Computed values

tetragonal Al2AsPS4Se4 (space group P-4), m/n superlattice, m = 2, n = 2
functional: LDA
hole mass (harmonic mean over directions): 0.839 m_e

Sb2Se2Te, two-dimensional (2D) nanosheet, two monolayers in the same orientation, selenium above tellurium
functional: r²SCAN
remark: doubtful
electron affinity: 4.06 eV

tetragonal lead hafnate (space group P4mm)
functional: PBEsol
electron effective mass: 0.31 electron masses

trigonal In3GaTe2SeS (space group P3m1), m/n superlattice, m = 2, n = 2
functional: r2SCAN+D3(BJ)
volume: 30.6 Å³ per atom

SnSTe, two-dimensional (2D) nanosheet, 2L, parallel orientation, Te eclipsing Te
functional: r2SCAN+rVV10
density of states within about 0.2 eV of the Fermi level: 0.249 states/eV per atom
binding energy of the two layers: 0.285 J/m²

MoSe2, sheet, two layers, turned 180°, Se over a hollow
functional: HSE06@PBE
calculated band gap: 1.78 eV

V4C2AsP (space group P-6m2), 1 + 1 superlattice
functional: PBEsol
formation energy: -0.72 eV per atom

alpha-tungsten disilicide
functional: LAK
density of states within about 0.4 eV of the Fermi level: 0.088 states/eV per atom

orthorhombic SnPbSi4Ge6 (space group Pmm2), m/n superlattice, m = 2, n = 2
functional: LDA
formation energy: 0.09 eV per atom

indium monoselenide, two-dimensional (2D) nanosheet
functional: PET-OMAD-S (machine-learned potential)
remark: doubtful: it includes the strain energy of another functional's geometry
formation energy: -0.47 eV per atom

Ga2SeS, two-dimensional (2D) nanosheet, double layer, interlayer rotation 180°, S at the Ga top site
functional: PBEsol+D3
calculated smallest direct gap: 1.870 eV

monoclinic Zn3Cd3S2Se2Te2 (space group Pm), m/n superlattice, m = 1, n = 1
functional: PET-OMat-S (machine-learned potential)
volume: 27.3 Å³ per atom